DFT results

La2Y2PSbBi2 (P2/m) (+2.4% biaxial strain in the (100) plane) was studied in r²SCAN (remark: without LO-TO splitting), where its highest-frequency Γ mode without LO–TO splitting equals 207 cm-1.
Within vdW-DF2, ordered TaW<sub>0.5</sub>Mo<sub>0.5</sub>P<sub>2</sub> (No. 187) is found to have an average DOS within approximately ±0.2 eV of the Fermi level of 0.521 states/eV per atom.